Within DFT-PBE, Cr3NiO6 (space group R3) (remark: not the ground state; doubtful) is found to have a density of states N(E) averaged over approximately E_F ± 0.2 eV of 0.558 states/eV per atom and a spin polarisation in the vicinity of the Fermi level of 99.42 %.
Within MACE-MPA-0+D3(BJ) (machine-learned potential), CaPb2Ti3O9 (space group P4mm) is found to have a C44 of 25.72 GPa.
Within PET-OMAD-S (machine-learned potential), KNbH3 (space group Pm-3m) is found to have an average volume per atom of 12.2 Å^3/atom.
LaPd2Sb2 (space group P4/nmm) was studied in DFT-PBEsol, where its density of states N(E) averaged over approximately E_F ± 0.2 eV equals 0.375 states/eV per atom.
YSc5N6 (space group Pmmm) ((001) plane strained biaxially by +0.8%) was studied in DFT-r2SCAN, where its average volume per atom equals 12.2 Å^3/atom.
Within BLYP, NaScHf2O6 (space group I-42m) (remark: doubtful: it includes the strain energy of another functional's geometry) is found to have an E_f of -3.32 eV atom⁻¹.
Within DFT-PBE, ZrIr2 (space group Fd-3m) is found to have a lowest ω_opt(Γ) (< 0 if imaginary) of -80.66 1/cm.
When WO3 (monoclinic) is measured, the band gap is 2.6 eV (approximate value). Within GW (G0W0@PBE), WO3 (space group Pm-3m) is found to have a calculated bandgap of 1.00 eV.
Within DFT-PBEsol, Ga3SbAs2 (space group P3m1) (remark: doubtful: the k-mesh, or the interpolation on it, may be too coarse) is found to have an arithmetic mean of the Voigt and Reuss shear moduli of 31.87 GPa, a Hill Young's modulus E_H of 81.56 GPa, a C11 of 104.5 GPa, a C12 of 48.44 GPa, a Hill-averaged Poisson ratio of 0.280 and a H_V (empirical estimate) of 4.813 GPa.
CuAu-ordered GaAlN2 (space group P-4m2) was studied in DFT-PBE, where its cell parameter a equals 3.168 Å, its length of lattice vector c equals 4.462 Å, its ρ equals 4.624 g/cm³ and its mean NN distance equals 1.923 Å.
Within DFT-r2SCAN, NaBiTe2 (space group P4/mmm) is found to have a ρ of 6.364 g/cm³, a mean NN distance of 3.116 Å, a cell parameter a of 4.516 Å, a length of lattice vector c of 6.233 Å and a mean bond length between the Te site and its 6 nearest neighbours of 3.168 Å.
Within DFT-PBE, Sr2HfMnO6 (space group P4/mmm) (remark: not the ground state) is found to have a magnetic moment of 0.30 Bohr magnetons per atom.